First-principles data

InAg3Mg4 (P4/mmm, No. 123), substitutional gallium on the indium site (GaIn), substitution level 1/4; DFT (PBEsol); substitution energy E_sub -0.09 eV